Calculated properties

According to r²SCAN, HfAu2 [I4/mmm] has a DOS within ~0.2 eV of E_F of 0.473 states/eV per atom and a ⟨v_F⟩ of 3.308 10⁵ m/s.

At the PET-OMat-S (machine-learned potential) level, SrHfO3 [Pnma] shows a volume of 13.9 A^3/atom.

At the SCAN level, HfSiO4 [Cmmm] shows a calculated bandgap of 2.43 eV. Measurements on HfSiO4 (amorphous) find a band gap of 6.0 eV.

At the MACE-MPA-0+D3(BJ) (machine-learned potential) level, Ba₂O₆TiZr [No. 38] shows a volume of 14.0 A^3/atom.

At the GGA-PBE level, BiGaO₃ [No. 167] shows a m_e* of 0.45 mₑ.

According to GW (G0W0@PBE), CaF2 [Fm-3m] has a calculated bandgap of 10.39 eV. In the lab, CaF2 (Fm-3m) shows a band gap of 12.5 eV.

According to SevenNet-0 (machine-learned potential), YTaO4 [P-4m2] has a minimum optical phonon frequency ω_min at the Γ point (imaginary modes negative) of -133.0 cm-1.

At the DFT-LDA level, CoPd6Si [P4/mmm] shows a volume of 13.5 A^3/atom.